{"compound": "TiNb5Ga2C2", "space_group": "Amm2", "system": "on the lattice of Zr5TiGa2C2", "method": "r2SCAN meta-GGA", "calculated VBM–CBM gap [eV]": 0.0}
{"compound": "scheelite-type YVO4", "measured": "YVO4 (I41/amd): band gap = 3.8 eV", "method": "DFT (PBEsol)", "calculated lowest direct bandgap [eV]": 2.754}
{"compound": "Tl3NaS2", "space_group": "P-4m2", "method": "DFT (PBEsol)", "lowest Γ-point phonon frequency excluding acoustic modes (imaginary reported as negative) [cm-1]": 16.90}
{"compound": "CsKCa2P2", "space_group": "P4mm", "method": "LDA+SOC", "atomic volume [Å³ per atom]": 31}
{"compound": "ScCr4C4", "space_group": "I4/m", "method": "DFT (PBEsol)", "atomic volume [Å³ per atom]": 10}
{"compound": "Hf3TiO8", "space_group": "Cmmm", "system": "on the lattice of Hf3ZrO8", "method": "GW (G₀W₀@r2SCAN)", "calculated VBM–CBM gap [eV]": 3.0}
{"compound": "CoSnCl6", "space_group": "R-3", "method": "DFT (PBEsol)", "G_Hill [GPa]": 21.92, "Hill Young's modulus EH [GPa]": 53.17, "c11 [GPa]": 50.66, "c12 [GPa]": 9.79, "c13 [GPa]": 23.56, "c33 [GPa]": 74.85}
{"compound": "Ba2LuO3F", "space_group": "P4/nmm", "method": "HSE06 hybrid DFT", "calculated VBM–CBM gap [eV]": 4.9}
{"compound": "Co3Pt2PdNi2", "space_group": "Pmmm", "system": "+2.4% uniaxial strain along [001], other dimensions held", "method": "DFT-LDA", "density of states within about 0.2 eV of the Fermi energy [states/eV per atom]": 1.290, "spin polarization P close to the Fermi level [%]": -70.19, "max. atomic spin moment ms [Bohr magnetons]": 1.922}
{"compound": "BaMnS2O8", "space_group": "R-3", "method": "HSE06+BSE", "binding energy Eb of the lowest-energy direct exciton [eV]": 1.394, "589 nm refractive index with excitonic contributions included": 1.662}
{"compound": "As2SSe2", "space_group": "C2/m", "method": "r2SCAN+D3(BJ)", "electron effective mass [m0]": 0.17}
{"compound": "Ta7Mo", "space_group": "R-3m", "system": "+1.2% uniaxial strain along [1-100]", "method": "r2SCAN meta-GGA", "density of states within about 0.2 eV of the Fermi energy [states/eV per atom]": 1.112, "E_strain [meV atom⁻¹]": 1.354, "longitudinal stress in uniaxial tension (+) or compression (−) [GPa]": 2.017}